## rutile germanium oxide (space group P4₂/mnm), Ni_Ge defect, charge-state-specific ground-state geometry
DFT-r2SCAN results
remark: the supercell may bias an open shell's anisotropy; not checked against measurements
minimum eigenvalue of the elastic dipole tensor P(q = -2), electron chemical potential at the VBM (positive for a defect that expands the host): 5.7 eV
intermediate principal component of the defect elastic dipole in charge state -2, Fermi energy at the valence-band maximum, positive for a defect that expands the host: 11.0 eV
P1 in the -2 charge state for EF = Ev (elastic dipole principal values ordered P1 ≥ P2 ≥ P3, positive for dilatation of the crystal): 12.9 eV

## non-crystalline In–Ga–Zn oxide with [In]:[Ga]:[Zn] = 10:1:1, O atom (bonded to 3 In and 1 Ga; 3.79 Å from the defect) at interstitial H (charge +1; as a hydroxyl; nearest metals Zn at 2.2 Å, In at 2.6 Å, In at 2.7 Å, In at 2.8 Å and In at 2.9 Å)
DFT-r2SCAN results
remark: not checked against measurements; a learned potential made the glass; without the cell's charged background, about 0.2 eV higher per unit of positive charge; with the core hole its sign may differ
ΔEB(O 1s, initial state) with respect to the pristine-film O average: 0.14 eV
initial-state O 1s core-level binding energy shift relative to the same atom in the defect-free structure: 0.08 eV

## amorphous hydrogenated silicon with 10 at.% hydrogen content (simulated as H₁₂Si₁₀₈), one H2O molecule, in one cell's bottleneck window, ringed by 10 Si atoms, centered 1.96 Å from the nearest glass atom before guest insertion, minimum O–Si separation 1.94 Å
r²SCAN+rVV10 results
remark: a learned potential made the glass; bonds of the glass change; for the intact gas, which may also react with the glass; the gas is partly an ion, which semilocal DFT favours; a lower path may be missing
length of the diffusive jump over the energy barrier: 2.9 angstrom
max net atomic shift over the hop (glass atoms only): 1.6 angstrom
single-hop migration barrier from the shallower site (coarser settings): 1.06 eV
diffusion barrier of that individual hop from its more stable site, with coarser settings: 1.41 eV

## reaction Ru(C2H5)Cp(CO)2* → Ru(C2H4)Cp(CO)2* + H* on Ru(0001) precovered with 3.1 C2H5 per nm², surface cell area 1.59 nm²
r²SCAN+rVV10//rev-vdW-DF2 results
remark: the same calculation in rev-vdW-DF2 missed its lab check on clean surfaces' barriers; the barrier may be too high, as the path starts above the reactants' lowest state
activation energy (Ea) relative to the adsorbed reactant state: 1.19 eV
Ea,app (from the gas-phase reactant): -2.06 eV
change in transition-state energy from the clean surface, with both energies relative to the gas: 0.54 eV

## one Ta atom on suspended single-layer 1T-HfS₂ with a closest-spaced pair of V_S, one per face
rev-vdW-DF2 on r²SCAN+rVV10 geometries results
remark: the same calculation in r2SCAN+rVV10 missed its lab check
E_sheet + E_free atom − E_sheet+atom at the most stable site: 6.02 eV
ETS − E_free atom for penetration through the sheet: -4.47 eV
relative energy of the deepest site (zero: adatom on pristine sheet): -0.51 eV
energy at the through-sheet saddle point with respect to an adatom on the defect-free sheet: 1.04 eV

## Mo(cyclo[C(CHCH3)CHCHCHCHCH])(PhEt) adsorbed on Mo(110) precovered with 9.1 O per nm², 1.75 nm² cell, PhEt: ethylbenzene
optB88-vdW//rev-vdW-DF2 results
remark: the same calculation in rev-vdW-DF2 missed its lab check on clean surfaces
ΔEf (vs. Mo(s), CH₄(g), H₂(g)): 13.44 eV

## reaction RhCp(CO)2* + H* → Rh(CO)2* + CpH* on Si-terminated MnP-type RhSi(011) (axes b < a < c)
optB88-vdW//rev-vdW-DF2 results
remark: this method puts whole depositions too far uphill
ΔrE for separately adsorbed species: -1.36 eV

## Sc-substituted m-phase Hf₀.₅Zr₀.₅O₂ (P21/c) with a Sc cation fraction of 12.5% and a compensating O-vacancy fraction of 3.12%, epitaxially strained to the (001) plane of the polar phase at -2% biaxial strain, in its own lowest-energy orientation, single Hf₁₄Zr₁₄Sc₄O₆₂ SQS
DFT-PBEsol results
remark: not checked against measurements
one third of the trace of the static dielectric tensor at fixed strain: 17.8
out-of-plane static permittivity at fixed strain, long axis along the film normal and twofold axis in plane: 15.9
mean optical dielectric constant: 5.06
minimum principal static dielectric constant (clamped, constant strain): 15.5
median principal value of the static relative permittivity tensor, constant strain: 18.7
maximum principal static dielectric constant, strain-clamped: 19.1

## gas-phase dissociative electron attachment e⁻ + AlCl(OtBu) → AlCl + OtBu⁻
ωB97M-V//ωB97X-D3(BJ) results
remark: not checked against measurements
0 K thermochemical threshold energy: 0.93 eV

## a-GaZnO (Ga:Zn = 2:1), O atom (bonded to 2 Ga and 1 Zn; 3.04 Å from the defect) at an O vacancy holding one H (charge -1; as H on metal; the missing O was bonded to 3 Ga; nearest metals Ga at 1.8 Å, Ga at 2.4 Å, Ga at 2.5 Å, Ga at 2.6 Å and Zn at 3.0 Å)
LAK on r²SCAN geometries results
remark: such values missed their lab check; a learned potential made the glass; metals trap two of the electrons, and in HSE06 such forms are almost never as stable as charge +1
¹⁷O quadrupole coupling constant (C_Q): 5.76 MHz

## fluorine segregated at the Mo(110)∥Si-terminated 3C-SiC(111) coincidence interface, 0.84 nm² of interface per solute atom, surface cell ratio 6:5, relative rotation 19.5°, residual SiC strain 2.3% / 0.2%
DFT-r2SCAN results
remark: not checked against measurements; an idealized interface, with no sites tried inside the SiC
segregation energy at the most stable site, relative to a substitutional site in bulk Mo (negative = favorable segregation): -2.75 eV

## D1a WNi₄, cell and coordinates from the r²SCAN meta-GGA
DFT-r2SCAN results
ballistic conductance per unit area across the (001) plane: 0.754 ×10¹⁵ S/m²
ballistic conductance per unit area across the (100) plane: 0.543 ×10¹⁵ S/m²
ballistic conductance per unit area across the (110) plane: 0.546 ×10¹⁵ S/m²
ballistic conductance per unit area across the (101) plane: 0.700 ×10¹⁵ S/m²
ballistic conductance per unit area across the (111) plane: 0.676 ×10¹⁵ S/m²

## YIr₄B₄ (space group P4₂/n), cell and coordinates from the r²SCAN meta-GGA
r²SCAN with spin–orbit coupling + Boltzmann transport with a constant mean free path results
remark: the same calculation in r2SCAN missed its lab check; so anisotropic that a polycrystal's value can lie far from the mean
ordinary Hall coefficient R0 at 295 K in a weak field parallel to a (negative for electron-like carriers): 4.81 ×10⁻¹⁰ m³/C
low-field ordinary Hall coeff. (295 K, B ∥ c, n-type negative): 10.1 ×10⁻¹⁰ m³/C
295 K ordinary Hall coeff. (low field, avg. over directions, − for electrons, + for holes): 6.58 ×10⁻¹⁰ m³/C

## a 5-atom Au cluster on bare GaAs(110), lowest form found, unreacted with the surface
r²SCAN+rVV10 results
remark: this method missed its lab check; may include a change of the surface itself; a larger cell may hold a lower, longer shape; the flat form isn't level
island binding energy per atom with respect to well-separated adatoms (> 0 if bound): 0.58 eV
detachment energy of one atom to an isolated adatom: 0.53 eV
per-atom energy with the bulk metal as zero: 0.77 eV
per-atom atomization energy of the supported cluster, to free atoms and the bare surface: 3.05 eV
ΔE of fission into supported clusters of size 3 and 2: 0.20 eV

## free-standing HfO₂ slab (parent phase: tetragonal P42/nmc, orientation: (001), cation layers: 4), hkl relative to a 3.6 Å × 3.6 Å × 5.2 Å cell, unpassivated
r²SCAN+rVV10 results
remark: not checked against measurements; it may have no barrier to the lower form; only metastable
tensile surface stress along the 5.04 Å in-plane lattice vector (compression negative): 2.21 N/m
surface stress f⊥ (perpendicular to the 5.04 Å cell edge, positive for tension): 2.21 N/m
absolute in-plane shear surface stress parallel to the 5.04 Å cell edge: 6.36 N/m

## the aqueous cleavage of the Ge-Ge bond of Ge(GeH3)F2-GeH3 (a cluster model of germanium) by HF2⁻, 3 further explicit waters, etchant at 1 mol/L, associative path
PBE0-D3(BJ)/SMD//B3LYP-D4 results
remark: this method missed its lab check; the change with temperature is unreliable; the vibrations don't confirm a saddle; B3LYP-D4 and ωB97M-V disagree, so the saddle may be misplaced; ωB97M-V's barriers for Ge and SiGe are far above those from measured etch rates
log10(k_Eyring/s⁻¹) per bond at 80 °C with 1 mol/L etchant: -9.1

## gas-phase dissociative ionization e⁻ + PhCHO → Ph⁺ + HCO + 2 e⁻, parent molecule: benzaldehyde
PBE0-D3(BJ)//ωB97X-D3(BJ) results
0 K thermochemical threshold energy: 12.43 eV

## indium gallium zinc oxide (space group P2/m), (Al_Zn + N_O) complex, row-ordered Ga/Zn, q = +1, S = 1/2, O site coordinated by 2 Ga and 2 Zn (mean distance 2.03 Å), approximately Cs symmetry
DFT-HSE06 results
combined contribution of all aluminum atoms to the net spin magnetisation: -0.01 electrons
combined contribution of all gallium atoms to the net spin magnetisation: -0.01 electrons
combined contribution of all indium atoms to the net spin magnetisation: 0.00 electrons
combined contribution of all nitrogen atoms to the net spin magnetisation: 0.84 electrons
combined contribution of all oxygen atoms to the net spin magnetisation: 0.16 electrons
combined contribution of all zinc atoms to the net spin magnetisation: 0.02 electrons

## β-trisilicon tetranitride, Oᵢ defect, q = -1, S = 1/2, approximate Cs symmetry
r²SCAN on HSE06 geometries results
remark: this charge is never the stable one
combined contribution of all nitrogen atoms to the net spin magnetisation: 0.28 electrons
combined contribution of all oxygen atoms to the net spin magnetisation: 0.73 electrons
combined contribution of all silicon atoms to the net spin magnetisation: -0.01 electrons

## electron-impact cracking of RuH(CO)₂ gas to Ru(CO)₂⁺ + H + 2e⁻
PBE0-D3(BJ)//ωB97X-D3(BJ) results
remark: not checked against measurements
0 K thermochemical threshold energy: 10.09 eV

## bare Pt(111), reaction Ru(C6H6)(chd) → C12H13Ru* + H* (by C-H scission; Ru(C6H6)(chd) = (benzene)(1,3-cyclohexadiene)ruthenium), 1.07 nm² cell, gas at 10 Pa
transition-state theory on r²SCAN+rVV10 results
remark: this method missed its lab check on sticking probabilities; a lower, reacted state exists; its electronic state is in doubt; the saddle may be that of another motion
base-10 logarithm of the per-site net rate in s⁻¹ at 150 °C, assuming no competing reactions: 4.2
base-10 logarithm of the per-site net rate in s⁻¹ at 250 °C, assuming no competing reactions: 4.2
base-10 logarithm of the per-site net rate in s⁻¹ at 350 °C, assuming no competing reactions: 4.1
base-10 logarithm of the per-site net rate in s⁻¹ at 450 °C, assuming no competing reactions: 4.1

## an adlayer of atomic N on Al-terminated Al3Ta(110), 1.4 nm² cell
RPBE//rev-vdW-DF2 results
remark: not checked against measurements; the surface itself rearranges; lies above a mixture of thinner and denser layers in rev-vdW-DF2
adsorbate formation energy averaged over the layer, 4.3 nm⁻², with the chemical potential set by N₂(g): -0.41 eV
adsorbate formation energy averaged over the layer, 6.5 nm⁻², with the chemical potential set by N₂(g): -0.37 eV

## bare Cu(100), ordered monolayer of the phosphonic acid C11H25O3P (R-PO(OH)2 → RPO3H* + ½ H2, R = undecyl), 5.26 molecules per nm², 2 per cell
rev-vdW-DF2 results
remark: not checked against measurements; a proton has passed between the heads, so the equation gives their average form
reaction energy per molecule relative to the uncoated surface and gas-phase molecules (negative = favorable): -2.55 eV
monolayer formation energy per unit area from the uncoated surface and the gas (negative if favourable): -13.4 eV/nm²

## Ir(111) with one fcc-bound O atom per four top-layer Ir atoms (2×2 periodicity), In atom (in CH3In; bonded to C, and to 3 Ir of the surface) of reacted InMe3 (split into CH3In (on Ir) and 2 × CH3 (on Ir)), adsorption density 0.98 nm⁻²
PBEsol ΔSCF on r²SCAN+rVV10 geometries results
remark: not checked against measurements; other products may be lower
core-level In 3d5/2 binding-energy shift (relative to In bonded to 3 C in gaseous InMe3, after adding the adsorbate-free surface's work function): -0.61 eV

## (Ga, Ta):HfO₂, antipolar orthorhombic Pbca, Ga/(all cations) = 12.5%, Ta/(all cations) = 12.5%, zero external stress, random alloy modelled by one Hf₂₄Ga₄Ta₄O₆₄ SQS
DFT (LDA) results
remark: not checked against measurements
min(apc, bpc, cpc): 4.905 angstrom
length of the middle pseudocubic axis: 4.965 angstrom
longest pseudocubic axis: 5.128 angstrom

## acid–base equilibrium [Co(H₂O)₆]³⁺ ⇌ H⁺ + [Co(OH)(H₂O)₅]²⁺ in aqueous medium
PBE0-D3(BJ)/SMD//B3LYP-D4 with no outer waters and a literature proton hydration energy results
remark: the same calculation in ωB97M-V/SMD missed its lab check; the method's mean absolute error on like measurements is 4.1 log units
pK_a at 25 °C: -5.3

## otherwise H-terminated Si(001)-(2×1) with rebonded SB steps, reaction SiH3CH3(g) → SiH2CH3* + H* (dissociative adsorption; SiH2CH3 goes to the Ge atom and H to the Si atom) at two neighbouring rebonded atoms at a step's foot (bare Si and bare Ge), 4.73 nm² surface cell
transition-state theory on rev-vdW-DF2//r²SCAN+rVV10 results
remark: r2SCAN+rVV10 missed its lab check on barriers
log10 of the reaction rate per free site in s⁻¹ from the gas at 1 Torr and 600 °C: 4.5
log10 of the reaction rate per free site in s⁻¹ from the gas at 1 Torr and 800 °C: 4.1
log10 of the reaction rate per free site in s⁻¹ from the gas at 1 Torr and 1000 °C: 3.9
common logarithm of the rate constant in s⁻¹ for the adsorbed reactant to cross the barrier at 400 °C: 10.6
common logarithm of the rate constant in s⁻¹ for the adsorbed reactant to cross the barrier at 600 °C: 11.0
common logarithm of the rate constant in s⁻¹ for the adsorbed reactant to cross the barrier at 800 °C: 11.2

## gas-phase reaction Ga(iPr)Cl2 → GaCl2 + iPr
PBE0-D3(BJ) results
remark: not checked against measurements
ΔH_diss(298 K) of the bond: 267.4 kJ mol⁻¹
ΔS_rxn at 298 K and 1 bar: 184 J/(mol K)

## InAs (F-43m) with S on 3.7% of the As sites (6.6×10²⁰ cm⁻³), periodic array of neutral dopants, at the undoped r2SCAN+rVV10 lattice, no spin-orbit coupling
TASK on r²SCAN geometries results
remark: the same calculation in HSE06 missed its lab check; the sampled k-points may miss some valleys
optical (conductivity) effective mass of electrons: 0.274 m_e
ħω_p: 1.82 eV

## gas-phase dissociative ionization e⁻ + CoCp(CO)2 → Co(CO)2⁺ + Cp + 2 e⁻
B2GP-PLYP-D3(BJ)//ωB97X-D3(BJ) results
remark: not checked against measurements
0 K thermochemical threshold energy: 11.57 eV

## gas-phase dissociative electron attachment e⁻ + SbCl2(OMe) → SbCl(OMe) + Cl⁻
ωB97M-V//ωB97X-D3(BJ) results
remark: not checked against measurements
0 K thermochemical threshold energy: -0.03 eV

## polar orthorhombic Hf₀.₅Zr₀.₅O₂ (space group Pca2₁), (111) film, +3% epitaxial strain, one Hf₁₆Zr₁₆O₆₄ SQS supercell
DFT-PBEsol results
remark: not checked against measurements
unit-cell parameter a: 5.314 angstrom
b: 5.099 angstrom
c-axis length: 5.103 angstrom